- CaB2N2H10 (C2): r²SCAN + spin-orbit coupling r2SCAN gap with the coupling 4.21 eV